According to r2SCAN meta-GGA, an In atom (with a share of the trapped electrons; neighbours O at 2.13, 2.21, 2.25, 2.55 and 2.56 Å; nearest metal Ga at 2.62 Å; 2.05 Å from the defect) at an O vacancy holding one H (charge -1; as H on metal; the missing O was bonded to 1 In, 1 Ga and 2 Zn; nearest metals Zn at 1.8 Å, In at 2.0 Å, Ga at 2.2 Å, Zn at 2.3 Å and In at 3.4 Å) in a-InGaZnO$_4$ model prepared by cooling at 270 K/ps (remark: not checked against measurements; a learned potential made the glass; it may ionize in a larger cell; metals trap two of the electrons, and in HSE06 such forms are almost never as stable as charge +1; includes a lasting rearrangement of the glass; without the cell's charged background, about 0.2 eV higher per unit of positive charge; with the core hole its sign may differ) has an initial-state contribution to the In 1s binding energy shift from the average over In atoms in the defect-free film of -0.17 eV and a ΔE$_B$(In 1s, initial state) with respect to the same site in the defect-free cell of -0.04 eV.